According to rigid-ion Morse (force field), Ba2SnTiO6 [Amm2] (+1.5% uniaxial strain along [010]) (remark: doubtful) has a volume of 13.5 Å³/atom.